Task: estimate the r2SCAN+rVV10//rev-vdW-DF2 result for the reaction Mo((CH3)3CN)2* + O* → Mo(CH3C(CH2)(CH3)N)((CH3)3CN)* + OH* on Mo(110) (remark: this method puts whole depositions too far uphill; a ligand is bound by another atom than usual).
Answer: reaction energy (each species adsorbed separately) 0.42 eV

Q: What does r2SCAN ΔSCF on r2SCAN+rVV10 geometries give for a Cl atom (bonded to Hf; accepting an H bond from O; Cl-Hf 2.37 Å; one of 2 alike) of intact adsorbed HfCl4 on (101) face of alpha-cristobalite SiO$_{2}$ carrying 4.9 hydroxyls per square nanometre as single silanols (surface concentration Γ = 0.61 nm⁻²) (remark: its lab check passed, but had no case like this)?
A: The core-level Cl 2p3/2 binding energy (from the vacuum level of the adsorbate-free surface, calibrated to one measured line) is 204.84 eV.

Q: What does a collision-limit estimate on ωB97M(2)//PBE0-D3(BJ) give for the gas-phase reaction TiCl3(dmae) → TiCl3 + dmae (dmae: 2-dimethylaminoethoxo) (remark: not checked against measurements)?
A: The log10 of an upper bound on the high-pressure rate constant in s⁻¹ (200 °C) is -28.4, the log10 of an upper bound on the high-pressure rate constant in s⁻¹ (300 °C) is -19.8 and the log10 of an upper bound on the high-pressure rate constant in s⁻¹ (400 °C) is -13.9.

Q: What does r2SCAN with semicore states give for an In atom (bonded to 6 O at 2.10 to 2.44 Å) in amorphous In-Ga-Zn-O (In:Ga:Zn = 5:1:3) (pristine structure from quench run 2) (remark: such values missed their lab check, which had only other elements; a learned potential made the glass)?
A: The quadrupole coupling C_Q of ¹¹⁵In is 127 MHz.

Task: estimate the PBEsol on r2SCAN geometries result for one impact of a neutral 50 eV Ar atom on Cl/Si(100)-(2×1) (two Cl per dimer, one on each atom) (incident at 55° from the normal, on a line that passes 1.76 Å from Cl 1.9 Å above the top and 0.50 Å from Cl 1.9 Å above the top, slab at 0 K, at the moment of the greatest force on the projectile) (remark: not checked against measurements; one trajectory, not a mean).
Answer: potential energy (relative to the slab at rest and the projectile far away) 20.41 eV

Task: estimate the DFT (r2SCAN) result for an added Cl atom (bonded to 2 W at 2.38 to 2.41 Å and 1 Al at 2.55 Å; 1.8 Å into the amorphous Al2O3 from the electrode's outer plane) at Cl on O's site (1.8 Å into the amorphous Al2O3 from the electrode's outer plane) in a stack of amorphous Al$_{2}$O$_{3}$ capacitor with W(110) electrodes and 6.2 excess O atoms per nm² (remark: one small model of the interface; the stack has a lower, rebuilt form; includes a wider rearrangement of the stack; atoms move off their sites).
Answer: Bader charge of Cl (ground state) -0.72 e and gain of electrons on the atom with a core hole (in the bands within about 1 eV of the Fermi level) -0.01

Task: estimate the PBE0-D3(BJ)//ωB97X-D3(BJ) result for the gas-phase dissociative ionization e⁻ + GaF3(thf) → GaF2(thf)⁺ + F + 2 e⁻ (thf: tetrahydrofuran) (remark: not checked against measurements).
Answer: thermochemical threshold energy at 0 K 12.21 eV

Q: What does HSE06 on r2SCAN geometries give for GaAs (space group F-43m) doped with 8.1×10²⁰ cm⁻³ Mg occupying 3.7% of the Ga sublattice (without spin-orbit coupling, periodic arrangement of neutral dopant atoms, undoped bulk r2SCAN cell dimensions) (remark: not checked against measurements)?
A: The energy of the conduction valley at L relative to the band edge (undoped host) is 0.405 eV and the change on doping in the energy of the conduction valley at L relative to the band edge is 0.010 eV.

Task: estimate the LAK on r2SCAN geometries result for an O atom (bonded to 3 In and 1 Ga; 3.32 Å from the defect) at an O vacancy (charge 0; the missing O was bonded to 1 In and 2 Ga; nearest metals Ga at 1.7 Å, Ga at 1.7 Å, In at 2.5 Å, In at 2.9 Å and Ga at 3.2 Å) in a-In-Ga-O (cation ratio In:Ga = 1:1) (remark: such values missed their lab check; a learned potential made the glass).
Answer: quadrupole coupling C_Q of ¹⁷O -2.66 MHz

Q: What does r2SCAN molecular dynamics give for a primary Ge recoil in GeSi (F$\bar{4}$3m, cubic) (coordination 4 Si, 144-atom box, 0 K, recoil angle ≈3° to [100] and 52° to a PKA-to-neighbor bond vector, impact parameter b = 1.8 Å for Si 4.2 Å ahead)?
A: The farthest excursion of the struck atom (after a recoil of 17.2 eV) is 5.68 Å.

Q: What does ωB97M-V//r2SCAN+rVV10 give for the reaction O-H* + SiHCl3 → O-SiCl3* + H2 on amorphous Al2O3 with 7.2 OH per nm² (1.11 nm² cell) (remark: not checked against measurements; one patch of a glass that a learned potential made; other bonds change too; the slab has a lower form)?
A: The reaction energy (from the separated reactants to the adsorbed products) is -1.40 eV, the reaction energy (from the separated reactants to the separated products) is -1.37 eV and the desorption energy of the gaseous product is 0.03 eV.

Q: What does r2SCAN+rVV10 give for a 6-atom Ta cluster on monolayer WS2 (unreacted with the surface) (remark: this method missed its lab check; rests on an intact structure that is metastable against reacting with the surface; the program warned about an electronic state; the flat form isn't level)?
A: The energy of the heaped or upright form less the flat-lying form is -4.04 eV.

Task: estimate the ωB97M-V//ωB97X-D3(BJ) result for CF$_{2}$ClCF$_{2}$Cl → CF$_{2}$ClCFCl + F (gas phase) (parent molecule: 1,2-dichlorotetrafluoroethane) (remark: not checked against measurements).
Answer: bond dissociation energy at 0 K 4.95 eV

Task: estimate the rev-vdW-DF2 result for WO$_{2}$Cl$_{2}$(a) + H(a) → WO$_{2}$Cl(a) + HCl(a) on tetragonal WSi$_{2}$(112) (Si-terminated) (remark: this method puts whole depositions too far uphill).
Answer: reaction energy (each species adsorbed separately) 0.99 eV

Task: estimate the r2SCAN + a Boltzmann size-effect model result for In$_{3}$Pd$_{2}$ (P$\bar{3}$m1, trigonal) (single-crystalline, (11$\bar{2}$0) top surface, I ∥ [0001], specularity parameter p = 0 at all surfaces) (remark: not checked against measurements; its bulk resistivity comes from a calculation that missed its lab check).
Answer: thin-film resistivity at 295 K (5 nm thick) 23.5 μΩ cm, thin-film resistivity at 295 K (10 nm thick) 18.5 μΩ cm and thin-film resistivity at 295 K (20 nm thick) 15.4 μΩ cm

Q: What does ωB97M-V//ωB97X-D3(BJ) give for MoOClI⁻(g) → MoOCl⁻(g) + I(g) (remark: not checked against measurements; a ground state's spin is unsure)?
A: The dissociation energy at 0 K is 3.81 eV.

Q: What does HSE06 on r2SCAN geometries give for an O atom (bonded to 2 Ga and 2 Zn; 3.84 Å from the defect) at an O vacancy holding two H (charge +2; as one H on metal and a hydroxyl; the missing O was bonded to 3 Ga; nearest metals Ga at 1.6 Å, Ga at 2.0 Å, Ga at 2.3 Å, Zn at 3.1 Å and Ga at 3.2 Å) in amorphous Ga-Zn oxide (Ga:Zn = 2:1) (remark: such values missed their lab check; a learned potential made the glass)?
A: The quadrupole coupling C_Q of ¹⁷O is -2.46 MHz.

Q: What does PBEsol on r2SCAN+rVV10 geometries give for TiO$_{2}$ (rutile phase, 8-f.u. supercell, 2 Ti replaced with Si) (one special quasirandom structure, stress-free, monoclinic Cm, axes of the ideal rutile cell ordered a ≤ b) (remark: not checked against measurements)?
A: The mean Born effective charge of Ti along a is 5.71 e, the mean Born effective charge of Ti along b is 5.71 e, the mean Born effective charge of Ti along c is 6.82 e, the mean Born effective charge of Si along a is 4.23 e, the mean Born effective charge of Si along b is 4.23 e and the mean Born effective charge of Si along c is 5.33 e.

Q: What does ωB97M-V//ωB97X-D3(BJ) give for the gas-phase reaction between MoO$_{2}$Br$_{2}$ and CH$_{4}$ yielding the addition product Mo(CH$_{3}$O)(OH)Br$_{2}$?
A: The Eckart tunneling factor at the highest transition state (100 °C, singlet path) is 1.4, the Eckart tunneling factor at the highest transition state (200 °C, singlet path) is 1.2, the Eckart tunneling factor at the highest transition state (300 °C, singlet path) is 1.2 and the Eckart tunneling factor at the highest transition state (400 °C, singlet path) is 1.1.

Q: What does DFT (r2SCAN) give for an Ir substitutional on Ga ($\mathrm{Ir_{Ga}}$) in GaInO$_{4}$Zn (P2/m, monoclinic) (cation-ordered phase, lowest-total-energy configuration at each defect charge) (remark: not checked against measurements)?
A: The relaxation volume (charge +1, Fermi level at the valence band top) is 7.2 Å³ and the relaxation volume (charge +1, Fermi level at the conduction band bottom) is 10.4 Å³.

Q: What does r2SCAN+rVV10 give for a surface Hf atom (bonded to 6 O, and to 2 C of the adsorbate; 1.1 Å below the adsorbate-free surface's top heavy atom) beside intact adsorbed C2H4 on clean m-HfO$_{2}$($\bar{1}$11) (surface concentration Γ = 0.76 nm⁻²)?
A: The shortest bond length Hf-O is 2.05 Å, the longest bond length Hf-O is 2.27 Å and the bond length Hf-C (to the adsorbate) is 2.90 Å.

Q: What does PBEsol on HSE06 geometries give for a vacant Ga site ($\mathrm{Va_{Ga}}$) in monoclinic Ga$_{2}$O$_{3}$ (charge +1, spin 1, on the Ga site with 4 O at a mean 1.84 Å, about C1 symmetry, nucleus: O with 2 Ga at 1.97 to 1.99 Å, with the most spin) (remark: a lower, rearranged state exists; the state is in doubt)?
A: The isotropic ¹⁷O hyperfine coupling a is -13.2 MHz, the axial ¹⁷O hyperfine coupling b (A∥ = a + 2b) is -56.6 MHz, the quadrupole coupling eQVzz/h of ¹⁷O is -11.4 MHz and the net spin on the atom (in its Voronoi cell) is 0.787 electrons.

Q: What does HISS give for interstitial H near the interface of SiO$_{2}$ with the ±c faces of 4H-SiC (0.3 Å into the amorphous SiO2 from interface 2, the C face, (000-1), of 4H-SiC against SiO2, bonded to 1 C + 1 Si at charge +1, bonded to 1 Si at charge -1, Fermi level at the VBM of 4H-SiC, against H2 molecules) (remark: one site in one model; not checked against measurements)?
A: The formation energy (charge +1) is 0.03 eV and the formation energy (charge 0) is 1.87 eV.

Task: estimate the r2SCAN+rVV10 result for the reaction GeH4(g) + Cl* → H* + GeH3Cl(g) (exchange with a surface group; the two bonds swap partners) at a surface Si atom on Si(001)-(2×1):Cl with a single P atom directly beneath the reaction site (A = 2.36 nm² per surface cell) (remark: not checked against measurements; includes a rearrangement after desorption).
Answer: desorption energy of the gaseous product -0.12 eV